DFT results

alpha-elemental magnesium ((0001) plane strained biaxially by +2%, remaining dimensions unchanged) was studied in PET-OMAD-S (machine-learned potential) (remark: without LO-TO splitting), where its highest zone-center phonon frequency equals 241 cm⁻¹. In experiments on unstrained Mg (hcp, P63/mmc), the highest zone-centre phonon is 7.23 THz (290 K, Γ3+ mode, from force-constant fit to measured phonon data).